TiP₂O₆F₂ in P3̄m1 | vdW-DF3-opt2 | mass per unit volume: 2.86 g/cc | decomposition energy (negative if stable): -24 meV atom⁻¹
YZr2 in P6/mmm | linear response in PBEsol | dimensionless e-ph coupling constant: 0.65
L12 Pt3Pb in Pm-3m | r²SCAN | mass per unit volume: 19.19 g/cc | decomposition energy (negative if stable): 36 meV atom⁻¹ | cohesive energy of the solid: 5.08 eV per atom | density of states at the Fermi energy: 0.29 per eV per atom
HoScB₄ in Pmmm | a learned potential, quasi-harmonic to first order, on a structure that the potential relaxed and DFT didn't | thermal expansion coefficient along the c axis at 300 K from a machine-learned potential: 7.2 ×10⁻⁶ K⁻¹
Sr4Zr3(CN2)10 in P2221 | r²SCAN | enthalpy of formation: -0.77 eV per atom
LaBi₂Te₂I₅ in Pm | r²SCAN | enthalpy of formation: -0.94 eV per atom
PdGaAl in Pnma | GGA-PBEsol | cell volume per atom: 17.0 Å^3/atom
Th2Si in I4/m | r²SCAN | mass per unit volume: 9.99 g/cc | decomposition energy (negative if stable): 13 meV atom⁻¹ | cohesive energy of the solid: 6.07 eV per atom | density of states at the Fermi energy: 0.63 per eV per atom